DFT results

Calculations on MgHfB4 (space group Immm) with r2SCAN yield a ⟨V_Bader⟩(Mg) of 4.8 Å^3, a ⟨V_Bader⟩(Hf) of 11.8 Å^3 and a ⟨V_Bader⟩(B) of 10.5 Å^3.

With r2SCAN, we obtain for the Zr-Ta-Al compound ZrTaAl4 (space group F-43m, #216) a ⟨V_Bader⟩(Zr) of 15.6 Å^3, a ⟨V_Bader⟩(Ta) of 21.2 Å^3 and a ⟨V_Bader⟩(Al) of 15.6 Å^3.

With r2SCAN, we obtain for ZrCo4Sn (space group F-43m) a ⟨V_Bader⟩(Zr) of 13.3 Å^3, a ⟨V_Bader⟩(Co) of 12.8 Å^3 and a ⟨V_Bader⟩(Sn) of 18.9 Å^3.

Calculations on C18H14O3 (space group P-1, #2) with r²SCAN+rVV10 yield a ⟨V_Bader⟩(C) of 9.3 Å^3, a ⟨V_Bader⟩(H) of 6.4 Å^3 and a ⟨V_Bader⟩(O) of 15.7 Å^3.

Calculations on gallium titanium tin chloride (GaTiSnCl6) (space group C2, #5) with r²SCAN+U+rVV10 yield a ⟨V_Bader⟩(Ga) of 25.1 Å^3, a ⟨V_Bader⟩(Ti) of 9.7 Å^3, a ⟨V_Bader⟩(Sn) of 23.6 Å^3 and a ⟨V_Bader⟩(Cl) of 30.7 Å^3.

Calculations on the La-Au-Zn-Sn compound La2Au3ZnSn4 (space group P-4m2, #115) with r2SCAN yield a ⟨V_Bader⟩(La) of 24.4 Å^3, a ⟨V_Bader⟩(Au) of 26.7 Å^3, a ⟨V_Bader⟩(Zn) of 17.4 Å^3 and a ⟨V_Bader⟩(Sn) of 23.7 Å^3.

With r²SCAN+rVV10, we obtain for α-SnS (space group Pnma) a ⟨V_Bader⟩(Sn) of 22.7 Å^3 and a ⟨V_Bader⟩(S) of 26.4 Å^3.

Calculations on the Ca-Ag-Au-Zn compound CaAgAu2Zn2 (space group P-3m1, #164) with r2SCAN yield a ⟨V_Bader⟩(Ca) of 13.8 Å^3, a ⟨V_Bader⟩(Ag) of 17.9 Å^3, a ⟨V_Bader⟩(Au) of 26.7 Å^3 and a ⟨V_Bader⟩(Zn) of 14.8 Å^3.

Calculations on gadolinium copper germanide (Gd3Cu2Ge4) (space group C2/m, #12) with r2SCAN yield a ⟨V_Bader⟩(Gd) of 18.2 Å^3, a ⟨V_Bader⟩(Cu) of 16.9 Å^3 and a ⟨V_Bader⟩(Ge) of 23.1 Å^3.

Calculations on GeNa2NpO6 (space group P42/m, #84) with r²SCAN+U yield a ⟨V_Bader⟩(Na) of 8.8 Å^3, a ⟨V_Bader⟩(Np) of 14.4 Å^3, a ⟨V_Bader⟩(Ge) of 8.0 Å^3 and a ⟨V_Bader⟩(O) of 16.3 Å^3.

Calculations on SrSbS2F (space group P4/nmm) with r²SCAN+rVV10 yield a ⟨V_Bader⟩(Sr) of 16.6 Å^3, a ⟨V_Bader⟩(Sb) of 22.0 Å^3, a ⟨V_Bader⟩(S) of 28.3 Å^3 and a ⟨V_Bader⟩(F) of 13.2 Å^3.

Calculations on the Sr-Sc-Pt compound SrSc2Pt2 (space group I4/mmm, #139) with r2SCAN yield a ⟨V_Bader⟩(Sr) of 19.8 Å^3, a ⟨V_Bader⟩(Sc) of 12.3 Å^3 and a ⟨V_Bader⟩(Pt) of 36.0 Å^3.

Calculations on the Ca-Cu-Al compound CaCu2Al9 (space group I41/amd, #141) with r2SCAN yield a ⟨V_Bader⟩(Ca) of 14.5 Å^3, a ⟨V_Bader⟩(Cu) of 21.1 Å^3 and a ⟨V_Bader⟩(Al) of 16.0 Å^3.

With r2SCAN, we obtain for vanadium ruthenium germanide (V3Ru4Ge) (space group Pmmm, #47) a ⟨V_Bader⟩(V) of 9.3 Å^3, a ⟨V_Bader⟩(Ru) of 16.8 Å^3 and a ⟨V_Bader⟩(Ge) of 12.3 Å^3.

With r2SCAN, we obtain for ScCo2SiC (space group Cmcm) a ⟨V_Bader⟩(Sc) of 9.9 Å^3, a ⟨V_Bader⟩(Co) of 12.2 Å^3, a ⟨V_Bader⟩(Si) of 13.0 Å^3 and a ⟨V_Bader⟩(C) of 12.0 Å^3.

Calculations on the Pd-Au-Ga compound Pd2Au6Ga (space group P-1, #2) with r2SCAN yield a ⟨V_Bader⟩(Pd) of 15.9 Å^3, a ⟨V_Bader⟩(Au) of 17.8 Å^3 and a ⟨V_Bader⟩(Ga) of 12.1 Å^3.

With r2SCAN, we obtain for NbMn (space group Pm-3m) a ⟨V_Bader⟩(Nb) of 14.2 Å^3 and a ⟨V_Bader⟩(Mn) of 14.2 Å^3.

With r2SCAN, we obtain for Mg3IrPd2Ga3 (space group P-62m) a ⟨V_Bader⟩(Mg) of 5.7 Å^3, a ⟨V_Bader⟩(Ir) of 24.7 Å^3, a ⟨V_Bader⟩(Pd) of 25.7 Å^3 and a ⟨V_Bader⟩(Ga) of 17.1 Å^3.

Calculations on Ag3BS3 (space group C2/c) with r2SCAN yield a ⟨V_Bader⟩(Ag) of 19.8 Å^3, a ⟨V_Bader⟩(B) of 4.2 Å^3 and a ⟨V_Bader⟩(S) of 24.2 Å^3.

Calculations on Nb4AgGaC2 (space group P-6m2) with r2SCAN yield a ⟨V_Bader⟩(Nb) of 13.9 Å^3, a ⟨V_Bader⟩(Ag) of 21.6 Å^3, a ⟨V_Bader⟩(Ga) of 19.4 Å^3 and a ⟨V_Bader⟩(C) of 11.1 Å^3.

Calculations on Ba2La2NiO12W2 (space group R-3m, #166) with r²SCAN+U yield a ⟨V_Bader⟩(Ba) of 21.7 Å^3, a ⟨V_Bader⟩(La) of 17.8 Å^3, a ⟨V_Bader⟩(Ni) of 8.2 Å^3, a ⟨V_Bader⟩(W) of 8.4 Å^3 and a ⟨V_Bader⟩(O) of 12.4 Å^3.

With r2SCAN, we obtain for CaThN2 (space group I41/amd) a ⟨V_Bader⟩(Ca) of 12.7 Å^3, a ⟨V_Bader⟩(Th) of 19.2 Å^3 and a ⟨V_Bader⟩(N) of 17.5 Å^3.

Calculations on the Hf-Pd-Zn compound HfPd9Zn2 (space group P4/mmm, #123) with r2SCAN yield a ⟨V_Bader⟩(Hf) of 12.1 Å^3, a ⟨V_Bader⟩(Pd) of 16.1 Å^3 and a ⟨V_Bader⟩(Zn) of 11.5 Å^3.

With r2SCAN, we obtain for plutonium iridium boride (Pu2Ir5B4) (space group Fmmm, #69) a ⟨V_Bader⟩(Pu) of 18.9 Å^3, a ⟨V_Bader⟩(Ir) of 17.2 Å^3 and a ⟨V_Bader⟩(B) of 7.5 Å^3.

With r2SCAN, we obtain for thorium sesquisulfide (space group Pnma, #62) a ⟨V_Bader⟩(Th) of 22.1 Å^3 and a ⟨V_Bader⟩(S) of 24.4 Å^3.

Calculations on zinc sulfate (space group Cmcm, #63) with r2SCAN yield a ⟨V_Bader⟩(Zn) of 8.8 Å^3, a ⟨V_Bader⟩(S) of 3.5 Å^3 and a ⟨V_Bader⟩(O) of 13.6 Å^3.

Calculations on the Fe-Rh-Zn compound FeRh14Zn (space group Amm2, #38) with r2SCAN yield a ⟨V_Bader⟩(Fe) of 10.2 Å^3, a ⟨V_Bader⟩(Rh) of 14.1 Å^3 and a ⟨V_Bader⟩(Zn) of 10.5 Å^3.

Calculations on Ag7Ga2 (space group P-31m) with r2SCAN yield a ⟨V_Bader⟩(Ag) of 17.4 Å^3 and a ⟨V_Bader⟩(Ga) of 15.9 Å^3.

Calculations on TiV2W (space group Fm-3m) with r2SCAN yield a ⟨V_Bader⟩(Ti) of 10.8 Å^3, a ⟨V_Bader⟩(V) of 12.5 Å^3 and a ⟨V_Bader⟩(W) of 24.3 Å^3.

With r2SCAN, we obtain for the La-Mg-Pd compound La11Mg9Pd4 (space group Cmmm, #65) a ⟨V_Bader⟩(La) of 29.4 Å^3, a ⟨V_Bader⟩(Mg) of 25.7 Å^3 and a ⟨V_Bader⟩(Pd) of 34.4 Å^3.

With r2SCAN, we obtain for FeIr3 (space group Pmmn) a ⟨V_Bader⟩(Fe) of 9.1 Å^3 and a ⟨V_Bader⟩(Ir) of 15.3 Å^3.

Calculations on cesium calcium cadmium bromide (Cs4CaCd3Br12) (space group Im-3m, #229) with r²SCAN+rVV10 yield a ⟨V_Bader⟩(Cs) of 39.5 Å^3, a ⟨V_Bader⟩(Ca) of 13.1 Å^3, a ⟨V_Bader⟩(Cd) of 16.5 Å^3 and a ⟨V_Bader⟩(Br) of 38.1 Å^3.